DFT results

r²SCAN run on Ti4SnTe8 [F-43m] (remark: doubtful; without LO-TO splitting) finished: highest phonon wavenumber at q = 0 (without LO–TO splitting) = 233 cm^-1
PET-OMat-S (machine-learned potential) run on La5YIn6 [Immm] (remark: without LO-TO splitting) finished: highest phonon wavenumber at q = 0 (without LO–TO splitting) = 141 cm^-1
GGA-PBEsol run on Rh3CoGa4 [P4/mmm] (remark: without LO-TO splitting) finished: highest phonon wavenumber at q = 0 (without LO–TO splitting) = 251 cm^-1
MACE-MPA-0 (machine-learned potential) run on Cu2SiSeTe2 [Cmc21] (remark: without LO-TO splitting) finished: highest phonon wavenumber at q = 0 (without LO–TO splitting) = 321 cm^-1
PET-OMAD-S (machine-learned potential) run on Sr2Ag [C2/m] (remark: without LO-TO splitting) finished: highest phonon wavenumber at q = 0 (without LO–TO splitting) = 112 cm^-1
MACE-MPA-0 (machine-learned potential) run on Hg3Zn2Te5 [I-4m2] (remark: without LO-TO splitting) finished: highest phonon wavenumber at q = 0 (without LO–TO splitting) = 161 cm^-1
MACE-MPA-0 (machine-learned potential) run on Ag8Al3 [C2/m] (remark: without LO-TO splitting) finished: highest phonon wavenumber at q = 0 (without LO–TO splitting) = 203 cm^-1
PET-OMat-S (machine-learned potential) run on AuNi3Sn3 [Cm] (remark: without LO-TO splitting) finished: highest phonon wavenumber at q = 0 (without LO–TO splitting) = 226 cm^-1
GGA-PBEsol run on MgAc2O4 [I4/mmm] (remark: without LO-TO splitting) finished: highest phonon wavenumber at q = 0 (without LO–TO splitting) = 667 cm^-1
PET-OMAD-S (machine-learned potential) run on SrMg2PtIn [I4mm] (remark: without LO-TO splitting) finished: highest phonon wavenumber at q = 0 (without LO–TO splitting) = 266 cm^-1
rVV10 run on Nb2Sn3S10 [C2/m] (remark: without LO-TO splitting) finished: highest phonon wavenumber at q = 0 (without LO–TO splitting) = 393 cm^-1
GGA-PBEsol run on Sc2N [R-3m] (remark: without LO-TO splitting) finished: highest phonon wavenumber at q = 0 (without LO–TO splitting) = 478 cm^-1
GGA-PBEsol run on ScHfRuCo [F-43m] (remark: without LO-TO splitting) finished: highest phonon wavenumber at q = 0 (without LO–TO splitting) = 254 cm^-1
PET-MAD-S 1.6 (machine-learned potential) run on Mg5Zn4 [I4/mmm] (remark: without LO-TO splitting) finished: highest phonon wavenumber at q = 0 (without LO–TO splitting) = 292 cm^-1
PET-OMAD-S (machine-learned potential) run on Mg2ZrIr3 [Cmmm] (remark: without LO-TO splitting) finished: highest phonon wavenumber at q = 0 (without LO–TO splitting) = 361 cm^-1
GGA-PBEsol run on ZrNi2Si2 [P4/nmm] (remark: without LO-TO splitting) finished: highest phonon wavenumber at q = 0 (without LO–TO splitting) = 442 cm^-1